Computed values

When a neutral O vacancy defect in t-ZrO2 (24-site supercell, μ_O at the O-rich limit) is calculated with PBE (remark: doubtful: it includes the strain energy of another functional's geometry), the formation energy is 5.80 eV. We ran PBEsol on a neutral Si vacancy defect in orthorhombic MgSiN2 [Pna2_1] (32-atom cell, chemical potentials of the pure elements) and found that its formation energy is 12.10 eV. We ran SevenNet-0 (machine-learned potential) on a neutral O vacancy defect (site 6 of 8) in ordered Hf0.25Ti0.75O2 [Pm] (24-atom cell, chemical potentials of the pure elements) and found that its formation energy is 6.30 eV. We ran rSCAN on a neutral Mg vacancy defect in C15 Zn2Mg (24-site supercell, μ_Mg at the Mg-rich limit) (remark: doubtful: it includes the strain energy of another functional's geometry) and found that its formation energy is 1.11 eV. We ran PBEsol on a neutral S-on-Se antisite in a sheet of WSSe (36-atom cell, from the pure elements) and found that its formation energy is -0.56 eV. When a neutral Mo-on-W antisite defect in ordered W0.5Mo0.5Te2 [P-6m2] (24-atom supercell at -1.5% equibiaxial strain parallel to (0001), pure elements as reservoirs) is calculated with optB88-vdW (remark: doubtful: it includes the strain energy of another functional's geometry), the formation energy is -0.64 eV. We ran PET-MAD-S 1.6 (machine-learned potential) on a neutral Al vacancy defect (next to 8 Al, 2 Ti and 2 W) in Al8WTi3 [Amm2] (36-atom cell, chemical potentials of the pure elements) and found that its formation energy is 1.55 eV. When a neutral As vacancy defect in AlAs (32-site supercell, μ_As at the As-rich limit) is calculated with PBE+D3(BJ) (remark: doubtful), the formation energy is 4.23 eV. We ran PBE+D3(BJ) on a neutral Se vacancy defect in TiSSe [P-3m1] (24-atom cell, chemical potentials of the pure elements) and found that its formation energy is 2.91 eV. We ran MS2 on a neutral Pt-on-In antisite defect (7-fold site) in In7Pt3 [Im-3m] (40-site supercell, μ_In at the In-rich limit) (remark: doubtful: it includes the strain energy of another functional's geometry) and found that its formation energy is 2.66 eV. We ran PBE+D3 on a neutral Sn-on-Cd antisite defect in SnCdBaH2 [P3m1] (40-atom cell, chemical potentials of the pure elements) (remark: doubtful: it includes the strain energy of another functional's geometry) and found that its formation energy is 0.67 eV. We ran PET-OMat-S (machine-learned potential) on a neutral Y-on-Hg antisite in Y3Hf3CoHg2 [Amm2] (27-atom cell, from the pure elements) and found that its formation energy is 1.29 eV. When a neutral C-on-Ge antisite (next to 4 C) in GeSiC [P3m1] (24-atom cell, from the pure elements) is calculated with r²SCAN (remark: doubtful: it includes the strain energy of another functional's geometry), the formation energy is 3.51 eV. We ran PET-OMAD-S (machine-learned potential) on a neutral Si vacancy defect in Pt2LaSi [R-3m] (32-atom cell, chemical potentials of the pure elements) and found that its formation energy is 2.51 eV. We ran PET-OMat-S (machine-learned potential) on a neutral Sc vacancy (site 1 of 3) in YSc3In2N6 [Pmm2] (24-atom cell, from the pure elements) and found that its formation energy is 8.34 eV. When a neutral P vacancy defect (next to 1 Ga and 3 In) in CuPt-ordered In0.5Ga0.5P (28-atom cell, chemical potentials of the pure elements) is calculated with SevenNet-l3i5 (machine-learned potential), the formation energy is 1.48 eV. When a neutral H interstitial in KSrNbPO6 [F-43m] (40-atom cell, from the pure elements) is calculated with WC (remark: doubtful: it includes the strain energy of another functional's geometry), the formation energy is 1.64 eV. We ran SevenNet-0 (machine-learned potential) on a neutral Zn vacancy defect in ZnCuO2 [P3m1] (36-atom cell, chemical potentials of the pure elements) and found that its formation energy is 3.81 eV. When a neutral Cl vacancy (next to 1 Ge and 1 Hg) in Cs2HgGeCl6 [Amm2] (30-atom cell, from the pure elements) is calculated with PBEsol, the formation energy is 1.60 eV. We ran LAK on a neutral O vacancy in calcite-type GaBO3 [R-3c] (40-atom cell, from the pure elements) (remark: doubtful: it includes the strain energy of another functional's geometry) and found that its formation energy is 6.53 eV. We ran PET-OMat-S (machine-learned potential) on a neutral Zr vacancy (site 1 of 2) in Hf3Zr2S3Se7 [P3m1] (45-atom cell, from the pure elements) (remark: doubtful: it includes the strain energy of another functional's geometry) and found that its formation energy is 7.05 eV. We ran PBE on a neutral C interstitial defect in TiZr2HfN4 [R3m] (32-atom cell, chemical potentials of the pure elements) and found that its formation energy is 4.38 eV. We ran r²SCAN on a neutral K vacancy defect in K2SbNbO6 [Pmm2] (40-atom cell, chemical potentials of the pure elements) and found that its formation energy is 5.02 eV. When a neutral N vacancy defect (site 4 of 4) in Si2GeN4 [P2_1/m] (28-atom cell, chemical potentials of the pure elements) is calculated with PBEsol (remark: doubtful: it includes the strain energy of another functional's geometry), the formation energy is 5.35 eV. When a neutral W vacancy in hexagonal WSi2 [P6222] (27-atom cell, W-rich) is calculated with PBE, the formation energy is 1.90 eV. We ran r²SCAN on a neutral Al vacancy defect in AlInPAs [P3m1] (36-atom cell, chemical potentials of the pure elements) (remark: doubtful) and found that its formation energy is 4.39 eV. We ran LDA on a neutral Hf vacancy defect (14-fold site) in NiHf6Sb2 [P31m] (27-atom cell, chemical potentials of the pure elements) (remark: doubtful: it includes the strain energy of another functional's geometry) and found that its formation energy is 3.34 eV. We ran LDA on a neutral Al vacancy defect (next to 3 As and 1 P) in ordered AlAs0.5P0.5 [P3m1] (32-atom cell, chemical potentials of the pure elements) and found that its formation energy is 4.09 eV. When a neutral Nb-on-Bi antisite defect in BiNb6Sb [Pm-3] (32-atom cell, chemical potentials of the pure elements) is calculated with r²SCAN, the formation energy is 0.25 eV. When a neutral Ti vacancy defect in NbTiB2 [Amm2] (28-atom cell, chemical potentials of the pure elements) is calculated with PET-OMat-S (machine-learned potential), the formation energy is 4.68 eV. We ran PBE on a neutral O vacancy defect in HfSiO4 [F-43m] (24-atom cell, chemical potentials of the pure elements) and found that its formation energy is 5.93 eV. We ran MACE-MPA-0+D3(BJ) (machine-learned potential) on a neutral Mg-on-Zn antisite defect (site 3 of 4) in Zn2MgO3 [Cm] (36-atom cell, chemical potentials of the pure elements) and found that its formation energy is -2.54 eV.